- Rh4 cluster adsorbed on clean alpha-Al2O3(0001), lowest flat-lying form: r2SCAN+rVV10 (remark: the flat form isn't level) closest Rh···Rh contact within the cluster 2.36 Å, nearest-neighbour distance to surface O 2.21 Å, cluster charge by Bader (QTAIM) partitioning -0.25 e, total Hirshfeld spin moment of the cluster 4.0 μB, E_adh, frozen free-cluster reference (positive = bound) 4.86 eV